Computed values

initially bare TiN(100), after adding 8.4 O per nm², one impact of a neutral 25 eV Ar atom, incident along the normal, aimed at a point 0.1 Å from the highest Ti atom, on a line that passes 0.10 Å from Ti at the top and 1.90 Å from O 0.2 Å above the top, slab at 0 K
functional: r2SCAN molecular dynamics
remark: one trajectory, not a mean
largest recoil energy imparted to any one oxygen atom of the target: 1.40 eV

bare monoclinic HfO2(-111), one impact of a neutral 25 eV Ar atom, incident along the normal, aimed at a point 0.1 Å from the highest Hf atom, on a line that passes 1.69 Å from O at the top and 0.10 Å from Hf 0.9 Å below the top, slab at 0 K
functional: r2SCAN molecular dynamics
remark: the total energy wasn't well conserved; one trajectory, not a mean
largest recoil energy imparted to any one oxygen atom of the target: 1.48 eV
largest recoil energy imparted to any one hafnium atom of the target: 11.03 eV